Computed values

Calculations on TaNb3O8 (C2/m) (-2% uniaxial strain along [100]) with GGA-PBE yield a density of states within about 0.4 eV of the Fermi level of 0.480 states/eV per atom, an energy relative to the unstrained cell of 2.327 meV/atom and a uniaxial stress, positive in tension of -2.846 GPa. With DFT-LDA, we obtain for TeSeO6 (P6/mmm) (remark: doubtful) a density of states within about 0.4 eV of the Fermi level of 0.254 states/eV per atom. With GGA-PBEsol, we obtain for Si6C5 (C2/m) a density of states within about 0.4 eV of the Fermi level of 0.236 states/eV per atom. Calculations on V2AlO4 (Fd-3m) ([110]–[001] shear strain: +4.5%) with GGA-PBE yield a density of states within about 0.4 eV of the Fermi level of 0.660 states/eV per atom, an energy relative to the unstrained cell of 4.414 meV/atom and a shear stress of 3.164 GPa. Calculations on HfTa2V4N7 (C2/m) with r2SCAN meta-GGA yield a density of states within about 0.4 eV of the Fermi level of 0.462 states/eV per atom. With vdW-DF, we obtain for ordered Sb2Se0.5S0.5 (P-3m1) (with the lattice vectors of Bi4SeS) (remark: doubtful) a density of states within about 0.4 eV of the Fermi level of 0.499 states/eV per atom. Calculations on monoclinic CoSb2 (P21/c) (under biaxial strain of +3% in the (001) plane) with GGA-PBE yield a density of states within about 0.4 eV of the Fermi level of 0.320 states/eV per atom. Calculations on Hf6AlSiC4 (P-6m2) with DFT-LDA yield a density of states within about 0.4 eV of the Fermi level of 0.267 states/eV per atom. With DFT-LDA, we obtain for simple cubic Sn a density of states within about 0.4 eV of the Fermi level of 0.592 states/eV per atom. Calculations on MnPt5Ni6 (P4/mmm) (under biaxial strain of -1% in the (001) plane) with r2SCAN meta-GGA yield a density of states within about 0.4 eV of the Fermi level of 0.944 states/eV per atom, a spin polarisation near the Fermi level of -53.29 %, a largest spin moment on one atom of 3.756 μB, an energy relative to the unstrained cell of 2.096 meV/atom and a mean in-plane stress, positive in tension of -2.333 GPa. With GGA-PBEsol, we obtain for ordered NbTi3Si3.5Ge0.5 (Pmmm) (at 2 GPa) a density of states within about 0.4 eV of the Fermi level of 0.591 states/eV per atom. With GGA-PBEsol, we obtain for Si11C (Cm) ([010]–[001] shear strain: +4.5%) a density of states within about 0.4 eV of the Fermi level of 0.098 states/eV per atom, an energy relative to the unstrained cell of 6.697 meV/atom and a shear stress of 2.599 GPa.